Simulation summary

NEt3 adsorbed on bare α-MoO3(010), adsorbed as the whole molecule, 0.77 per square nanometre by r2SCAN+rVV10 (remark: the gap nearly closes, so it's sensitive to the cell and method) -> closest nonbonded contact between adsorbate H and surface O 2.32 Å, largest change in C–N bond distance upon adsorption -0.018 Å, largest change in C–H bond distance upon adsorption -0.013 Å, largest Δr(C–C) upon adsorption 0.010 Å
perovskite SrTiO3/LaScO3 (111) superlattice, repeating sequence of 1 then 1 cation planes, unstressed cell by r2SCAN+rVV10 (remark: not checked against measurements) -> total energy minus the combined energy of 0.5 SrTiO3 and 0.5 LaScO3, each in the perovskite structure 14.3 meV per formula unit
alpha-GaN, vacancy-vacancy pair (V_Ga–V_N), charge +1, spin 1/2, about C1 symmetry, nucleus: Ga with 4 N at 1.94 to 1.95 Å, 3.5 Å from the atom with the most spin by HSE06 (remark: the isotropic part lacks core polarization) -> gallium-69 contact hyperfine constant -7.19 MHz, dipolar hyperfine coupling T(⁶⁹Ga) (A∥ = A_iso + 2T) 0.45 MHz
gas-phase reaction BiMe2(tBu) → BiMe2 + tBu by a collision-limit estimate on ωB97M(2)//PBE0-D3(BJ) (remark: not checked against measurements) -> log10 of the upper-bound first-order rate constant (s⁻¹) in the high-pressure limit at 200 °C -1.3, log10 of the upper-bound first-order rate constant (s⁻¹) in the high-pressure limit at 300 °C 2.3, log10 of the upper-bound first-order rate constant (s⁻¹) in the high-pressure limit at 400 °C 4.9
acetic acid adsorbed on a free monolayer of MoS2, with one top S in 16 missing, adsorbed as the whole molecule, 0.72 per square nanometre by ωB97M-V//r2SCAN+rVV10 (remark: not checked against measurements) -> binding energy to the surface (negative if bound) -0.44 eV
Ge (Fd-3m) with Al on 0.781% of the Ge sites (3.4×10²⁰ cm⁻³), periodic array of neutral dopants, at the undoped r2SCAN lattice, no spin-orbit coupling, conduction band edge taken at L by r2SCAN (remark: not checked against measurements) -> hole–dopant coupling strength (RMS matrix element × cell volume, Δk = 0.48 Å⁻¹, 0.28 eV from the VBM) 43 eV Å³
monoclinic InGaZnO4 (space group P2/m, #10), interstitial O (O_i), ordered cation arrangement, most stable geometry at each charge q by HSE06 (remark: not checked against measurements) -> ΔV_rel (q = -2, E_F = E_V) 6.0 Å³, relaxation volume of the defect with charge -2, electron chemical potential at the CBM -1.4 Å³, change in formation energy per unit tensile biaxial strain in the (001) plane for charge state -2 with the Fermi level at the valence band maximum -273 meV/%, slope of defect formation energy vs. tensile strain, uniaxial stress along [100], charge -2, Fermi level at the valence band edge -60 meV/%
amorphous InZnO_x (In/Zn = 1/5), O atom (bonded to 1 In and 2 Zn; to 1 In and 3 Zn without the defect; 3.56 Å from the defect) at an O vacancy holding two H (charge 0; as two H on metals; the missing O was bonded to 3 In; nearest metals In at 2.0 Å, In at 2.3 Å, In at 2.8 Å, Zn at 3.5 Å and Zn at 3.6 Å) by HSE06 on r2SCAN geometries (remark: such values missed their lab check; a learned potential made the glass) -> C_Q (e²qQ/h) of ¹⁷O 4.19 MHz
C2H5_ads → CH3_ads + CH2_ads step on the Ru/Si-terminated surface of CsCl-type RuSi(110) by rev-vdW-DF2 (remark: not checked against measurements) -> ΔE_r (each adsorbed species calculated separately) 0.66 eV
Si-N bond-breaking reaction in wet etching of silicon nitride by aqueous F⁻ (cluster model SiF3-NHSiH3), microsolvated by 3 extra waters, 1 mol/L etchant, associative route by r2SCAN-D4/SMD//B3LYP-D4 (remark: this method missed its lab check; in ωB97M-V/SMD it lies below a neighboring minimum, so is no barrier from that side; the vibrations don't confirm a saddle) -> free energy of the Si–F bond-forming transition state TS1 relative to the isolated reactants at 25 °C 15.6 kJ/mol
the gas-phase dissociation InMe2(OMe) → InMe(OMe) + CH3 by PBE0-D3(BJ)//ωB97X-D3(BJ) (remark: not checked against measurements) -> bond cleavage energy at 0 K 2.52 eV
beta-Ga2O3, Cr replacing Ga (Cr_Ga), charge +2, spin 1/2, on the Ga site with 4 O at a mean 1.84 Å, about Cs symmetry, nucleus: Ga with 6 O at 1.91 to 2.13 Å, 3.44 Å from the atom with the most spin, mean of 2 alike by PBEsol on HSE06 geometries -> nuclear quadrupole coupling constant (NQCC) of gallium-69 17.4 MHz, Voronoi spin population of the atom 0.007 electrons
gaseous PHBr2, name: dibromophosphine by ωB97M-V//ωB97X-D3(BJ) -> P 3p contribution to the orbital occupied by the extra electron at the optimized anion geometry 71 %, Br 4p contribution to the orbital occupied by the extra electron at the optimized anion geometry 27 %, r.m.s. radius of the attached electron's orbital in the geometry-optimised anion 1.9 Å
monoclinic Al7BN8 (space group Cm, #8), Si replacing Al (Si_Al), chemically ordered alloy, 4b position with a first shell of 4 N at a mean radius of 1.88 Å, each μ fixed at its elemental-phase value by HSE06 (remark: a lower state may be missing; not checked against measurements) -> defect formation energy E^f for a mid-gap Fermi level 0.02 eV, thermodynamically stable charge state at E_F = E_VBM + E_g/2 1 e, formation energy E_f of the defect with charge +1 for a Fermi level at the top of the valence band -2.51 eV
methylated amorphous SiO2 with 2.8 × 10¹⁴ Si-CH3/cm² and 1.4 × 10¹⁴ OH/cm² (SiOCH model), reaction O-H* + Ru(chd)(CO)3 → O-Ru(CO)3(chd·H)* (Ru(chd)(CO)3 = tricarbonyl(1,3-cyclohexadiene)ruthenium) at a full inhibitor layer of acetic acid (bound by AcOH + OH* → C2H3O2* + H2O; 0.7 per nm²), 1.45 nm² periodic slab model by optB88-vdW//r2SCAN+rVV10 (remark: not checked against measurements; a higher saddle may lie on the way; an unconfirmed saddle; one patch of a glass that a learned potential made; the slab may have a lower form) -> energy of the transition state with respect to the separated reactants 2.06 eV, E_a from the adsorbed state 2.83 eV, shift of the transition-state energy by the inhibitor, inhibited less uninhibited surface, each at its best site 1.68 eV
Si-doped tetragonal ZrO2 (P42/nmc) with 12.5% of the cation sites substituted, stress-free, Zr28Si4O64 SQS supercell, one configuration by LDA (remark: the same calculation in r2SCAN+rVV10 missed its lab check; the tetragonal cell is distorted, and is tetragonal only on average) -> direction-averaged clamped-strain static permittivity 27.3, lowest principal static dielectric constant at constant strain 19.6, intermediate principal value of the clamped static dielectric tensor 30.1, maximum principal value of the clamped static dielectric tensor (constant strain) 32.2
Hf-for-Te substitution in a freestanding 2H-phase MoTe2 monolayer by rev-vdW-DF2 (remark: such values missed their lab check) -> ε(1+/0) − E_v -0.05 eV, E_c − ε(1+/0) 1.16 eV, ε(+1/0) vs. vacuum -5.13 eV
gas-phase dissociation Si(O)HMe → Si(O)H + CH3 by PBE0-D3(BJ)//ωB97X-D3(BJ) (remark: not checked against measurements) -> bond cleavage energy at 0 K 3.50 eV
Cl2 on the Ge(100)-(2×1):Cl surface, one Cl on every dimer atom, adsorbed as the whole molecule, 0.78 per square nanometre by rev-vdW-DF2//r2SCAN+rVV10 (remark: not checked against measurements; at best metastable, as a reacted form is lower in r2SCAN+rVV10) -> binding energy to the surface (negative if bound) -0.17 eV
isolated Ru⁰–Pd⁰ atom pair, for the lowest-energy unrestricted determinant found by scalar-relativistic LDA (remark: unlike r2SCAN's) -> number of excess majority-spin electrons at a distance of 1.8 Å 2
cubic MgAg2Cd (space group Fm-3m, #225) by LAK (remark: not checked against measurements) -> G/A (ballistic) across (001) 0.800 ×10¹⁵ S/m², G/A (ballistic) across (110) 0.786 ×10¹⁵ S/m², G/A (ballistic) across (111) 0.829 ×10¹⁵ S/m², orientation-averaged ballistic conductance per unit area 0.804 ×10¹⁵ S/m²
gaseous TaH5, name: tantalum pentahydride by binary-encounter-Bethe (BEB) theory on Hartree-Fock orbitals with an ωB97M-V threshold (remark: not checked against measurements; Hartree-Fock's electronic state may differ from DFT's) -> σ_max (total electron-impact ionization) 7.42 Å², electron ionization (EI) cross-section peak energy 62 eV
amorphous In-Ga-Zn-O (In:Ga:Zn = 1:1:2), O atom (bonded to 1 In, 2 Ga and 1 Zn at 1.87 to 2.22 Å), defect-free quenched configuration #3 by r2SCAN with semicore states (remark: such values missed their lab check; a learned potential made the glass; the sign means little, as η is near 1) -> C_Q (e²qQ/h) of ¹⁷O -2.26 MHz
amorphous SiOCN with 11% H (modelled as Si40O40N18C10H14), one H2O molecule, at one cell's lowest site, centred 2.21 Å from the nearest atom of the undisturbed glass, closest contact H to O 1.85 Å by PBE0-D3(BJ) on r2SCAN+rVV10 geometries (remark: not checked against measurements; the glass is a bond-switching model; for the intact gas, which may also react with the glass) -> energy of solution from the gas phase (negative if energetically favourable) -0.74 eV
monoclinic HfO2, S replacing O (S_O), lowest-energy configuration for each charge state by HSE06 (remark: not checked against measurements) -> lowest eigenvalue of the elastic dipole tensor in charge state 0 (positive for lattice expansion) -3.1 eV, second-largest principal component of the elastic dipole tensor for charge state 0 (positive if the defect expands the lattice) 7.8 eV, maximum eigenvalue of the elastic dipole tensor P_ij for q = 0 (positive = expansive) 23.3 eV
isolated Li⁰–Ba⁰ atom pair, lowest state identified, atoms colliding head-on, vs. initial relative kinetic energy by scalar-relativistic LDA (remark: not checked against measurements) -> minimum internuclear distance at a collision energy of 1 eV 2.244 Å, minimum internuclear distance at a collision energy of 3 eV 1.802 Å, minimum internuclear distance at a collision energy of 10 eV 1.439 Å, minimum internuclear distance at a collision energy of 30 eV 1.123 Å, minimum internuclear distance at a collision energy of 100 eV 0.792 Å, minimum internuclear distance at a collision energy of 300 eV 0.556 Å
adsorbate-free Cu (111) facet, O atom (bonded to C; O-C 1.17 Å; one of 2 alike) of intact adsorbed tricarbonyl(1,3-cyclohexadiene)ruthenium, at a coverage of 1.14/nm² by RPBE ΔSCF on r2SCAN+rVV10 geometries (remark: its lab check passed, but had no case like this; at best metastable, as a reacted form is lower) -> Fermi-referenced O 1s XPS binding energy calibrated to a single measured peak 531.70 eV
free-standing brookite TiO2(100) slab with 6 cation layers, clean slab, indexed to a 9.2 × 5.4 × 5.1 Å bulk cell by one-shot HSE06 on r2SCAN+rVV10 orbitals and geometries (remark: not checked against measurements) -> surface formation energy (mean of both faces) 0.97 J/m2
bare Cu(111) versus AlN(0001), with NH2 on three in four of the top Al atoms and NH3 on the rest, initial uptake of HfI4 with no inhibitor, precursor at 10 Pa by transition-state theory on rev-vdW-DF2//r2SCAN+rVV10 (no better than guessing on published processes) (remark: this method missed its lab check on sticking probabilities; first steps on ideal surfaces, not a film's selectivity; this approach missed its lab check on selectivity; uptake on Cu(111) may be too high) -> orders of magnitude by which uptake on Cu(111) is faster than on AlN at 150 °C 0.0, orders of magnitude by which uptake on Cu(111) is faster than on AlN at 250 °C 0.0, orders of magnitude by which uptake on Cu(111) is faster than on AlN at 350 °C -0.8
Al–I bond cleavage in Al(CH3CH(CH2)CH3)I* to give Al(CH3CH(CH2)CH3)* + I* on Al-terminated γ-TiAl(110) by harmonic transition-state theory on optB88-vdW//rev-vdW-DF2 (remark: the same calculation in rev-vdW-DF2 missed its lab check on barriers) -> log10 of the rate constant of the forward reaction in s⁻¹ at 200 °C 11.9, log10 of the rate constant of the forward reaction in s⁻¹ at 300 °C 12.0, log10 of the rate constant of the forward reaction in s⁻¹ at 400 °C 12.0, log10 of the backward rate constant in site⁻¹ s⁻¹ at 300 °C and unit coverages 12.0
interstitial H in amorphous In-Ga-Zn-O with an In:Ga:Zn atomic ratio of 5:1:3, model 5 (168 atoms/cell) by HISS + transition-state theory with r2SCAN prefactors (remark: a learned potential made the glass; the activation energy is too high, to judge by measurements) -> base-10 logarithm of the defect diffusivity in cm²/s at 100 °C in the +1 charge state -22.9, base-10 logarithm of the defect diffusivity in cm²/s at 200 °C in the +1 charge state -18.1, base-10 logarithm of the defect diffusivity in cm²/s at 300 °C in the +1 charge state -14.9, base-10 logarithm of the defect diffusivity in cm²/s at 400 °C in the +1 charge state -12.7
an O vacancy in amorphous In-Ga-Zn oxide (In:Ga:Zn = 3:1:1), 168-atom sample no. 7 by HSE06 (relaxed in HSE06) (remark: a learned potential made the glass; not checked against measurements; corrected for the glass's own relaxation) -> long-range diffusion barrier relative to the most stable site, q = +2 0.82 eV